DFT results

ordered Sn0.75Si0.25 (P-1) by r2SCAN -> energy of formation 0.06 eV per atom
Zn2RuRe2P3 (Cm) by r2SCAN+rVV10 -> energy of formation -0.31 eV per atom
Ca3AlAs3 (Pnma) by r2SCAN -> energy of formation -1.27 eV per atom
SrMn2Ge (Pna21) by r2SCAN -> energy of formation -0.17 eV per atom
ZrW (R-3m) by r2SCAN -> energy of formation -0.01 eV per atom
ReHgO3 (P4mm) by r2SCAN+rVV10 -> energy of formation -1.40 eV per atom
Zn3CoTe5 (P63/mmc) by r2SCAN+rVV10 -> energy of formation -0.17 eV per atom
CdRb2OF2 (Immm) by r2SCAN+rVV10 -> energy of formation -2.18 eV per atom